r2SCAN+SOC predicts that the (110) surface of SrGeF6 (Fm-3m) (11.9 Å film) has an electron affinity of 2.72 eV. DFT (PBEsol) predicts that a neutral Ag-on-Pd antisite in Ca-Pd-Ag compound CaPd2Ag4 (No. 139) (vs. pure elements, 28 atoms/cell) has a formation energy E_f of 0.24 eV. mBJ predicts that ordered Mg0.5Hg0.5Se (No. 11) has a calculated largest gap near EF of 1.219 eV and a calculated electronic gap between occupied and empty levels of 1.219 eV. HSE06 hybrid DFT gives a neutral missing In atom (site 5 of 6) in In2NP (No. 8) (vs. pure elements, 36 atoms/cell) (remark: doubtful: it includes the strain energy of another functional's geometry) a formation energy E_f of 5.09 eV. r2SCAN meta-GGA gives PdPtPTe3 (No. 12) a V/N of 23.6 Å³/atom. PET-OMAD-S (machine-learned potential) predicts that Cd substituting for Au in Sr2AuGa4Ge3 (P-4m2) (1 in 4) has a substitution energy E_sub of 0.81 eV. r2SCAN+D3(BJ) predicts that Cu substituting for Be in Be2Cl3I (Cm) (1 in 12) has a M_tot per cell of 1 μB and a maximum local spin moment of 0.505 μB. r2SCAN meta-GGA predicts that the (001) surface of FePt3Ga (C2/c) (4.4 Å film) has an average nearest-neighbor distance of 2.512 Å, a z_max − z_min of the slab's atomic positions of 2.747 Å and a minimum nearest-neighbour distance of 2.494 Å. HSE06 hybrid DFT gives Cd4SSe2Te (I-42m) a calculated largest gap near EF of 1.518 eV and a calculated electronic gap between occupied and empty levels of 1.518 eV. PET-OMat-S (machine-learned potential) gives the Zr-Ag-Zn compound ZrAgZn2 (No. 225) a min. optical phonon freq. at Γ (imag. as negative) of 117.6 1/cm. HSE06 hybrid DFT predicts that the Mg-Rh-Au-Cu compound Mg4Rh2AuCu (No. 166) has an electronic density of states near the Fermi level (within about 0.4 eV) of 0.314 states/eV per atom. optB88-vdW predicts that the Sc-Co-Rh-Pt compound Sc3CoRh2Pt6 (No. 12) has an electronic density of states near the Fermi level (within about 0.4 eV) of 0.855 states/eV per atom, a spin polarization near the Fermi level of -14.21 % and a maximum local spin moment of 1.334 μB. DFT (PBEsol) gives ordered HfTa0.5Nb1.5WSi2 (No. 6) a bulk modulus K of 209 GPa. r2SCAN meta-GGA predicts that the V-Co-Ni compound VCo4Ni (No. 12) (remark: doubtful) has an E_f of -0.03 eV/atom. HSE06 hybrid DFT predicts that a neutral Cs vacancy in Cs2TeCl4Br2 (I4/mmm) (36-atom cell) has a calculated electronic gap between occupied and empty levels of 0.000 eV and a maximum local spin moment of 0.053 μB. r2SCAN meta-GGA gives Te(001) (No. 221) (thickness t = 6.5 Å) an average nearest-neighbor distance of 3.187 Å, a z_max − z_min of the slab's atomic positions of 3.218 Å and a minimum nearest-neighbour distance of 3.187 Å. HSE03 gives a (100)-oriented surface of calcium aluminum telluride CaAl2Te4 (No. 125) (thickness t = 4.0 Å) an IP of 5.88 eV. HISS predicts that the (001) surface of UPb2TeO8 (P21/c) (4.0 Å film) has a calculated energy band gap of 4.53 eV. PBEsol+U+SOC predicts that CmO2 (No. 225) (remark: doubtful) has an electronic density of states near the Fermi level (within about 0.4 eV) of 0.518 states/eV per atom. HISS gives the (11-20) surface of Rb2LiRhH6 (P-3m1) (11.8 Å film) a calculated energy band gap of 4.21 eV. DFT (PBEsol) predicts that the palladium selenide Pd3Se4 (No. 12) has a Debye temperature from elastic wave velocities of 227.8 K. DFT (PBEsol) predicts that the Co-Cu compound CoCu2 (No. 139) has an electronic density of states near the Fermi level (within about 0.2 eV) of 0.851 states/eV per atom, a Fermi-surface average of vF of 3.423 10⁵ m/s, a spin polarization near the Fermi level of -59.87 % and a maximum local spin moment of 1.571 μB. r2SCAN meta-GGA gives a neutral Al-on-Ti antisite in titanium molybdenum aluminum nitride TiMoAlN (No. 164) (32-atom host supercell) an electronic density of states near the Fermi level (within about 0.4 eV) of 0.586 states/eV per atom. DFT (PBEsol) gives the silver copper indium selenide Ag2CuInSe4 (No. 121) (remark: without LO-TO splitting) a highest phonon wavenumber at q = 0 (without LO–TO splitting) of 237 1/cm.